| compound | space group | system | theory | result |
|---|---|---|---|---|
| silicon | Fd-3m, #227 | chromium interstitial at the 90° Shockley partial, Burgers vector 1/6⟨112⟩, line along ⟨110⟩, glide plane (111), core structure: glide set, with the single-period reconstruction, one defect per 15.4 Å of line | r2SCAN | d$_{NN}$(Cr) at the dislocation core, q = +1 2.56 angstrom; Löwdin Q(Cr), core site, charge state +1 0.78 e; local magnetic moment of Cr at the dislocation core, charge state +1 (Hirshfeld partitioning) 3.84 μB; distance of the lowest-energy site from the dislocation core centre, charge state +1 3.0 angstrom; excess Voronoi volume of its most stable site in the clean dislocation core, for charge state +1 1.7 % |
| molybdenum | Im-3m, #229 | Mo-site Cr impurity at the screw dislocation (b = 1/2⟨111⟩), Burgers vector 1/2⟨111⟩, line along ⟨111⟩, one defect per 8.1 Å of line | PBEsol | shortest bond length of Cr at the dislocation core 2.57 angstrom; net charge of Cr at the dislocation core from Löwdin population analysis 0.31 e; distance from the dislocation core center to the most stable site 1.6 angstrom; ΔV/V (Voronoi) of its most favorable site in the clean core 3.3 % |
| ruthenium aluminide | Pm-3m, #221 | substitutional Cr on the Al sublattice at an anti-phase boundary on (110), with a shift of 1/2[1-11], after sliding sideways from the ideal structure | r2SCAN | nearest-neighbor distance of Cr on the site nearest the fault plane 2.522 angstrom; distance between Cr and its closest neighboring atom, far from the fault 2.546 angstrom; relaxation volume far from the fault -1.4 Å³ |
| Fe | Im-3m | Cr on Fe's site at the 1/2⟨111⟩ edge dislocation, Burgers vector 1/2⟨111⟩, line along ⟨112⟩, glide plane (110), one defect per 7.0 Å of line | RPBE | bulk value of the shortest Cr bond length 2.48 angstrom; Lowdin charge of Cr, bulk 0.22 e |
| copper | Fm-3m, #225 | Cr solute substituting for Cu at the 60° dislocation with Burgers vector 1/2⟨110⟩, Burgers vector 1/2⟨110⟩, line along ⟨110⟩, glide plane (111), one defect per 7.6 Å of line | PBEsol | bulk value of the shortest Cr bond length 2.53 angstrom; Lowdin charge of Cr, bulk 0.03 e; m$_{Hirshfeld}$(Cr) in the bulk 2.91 μB |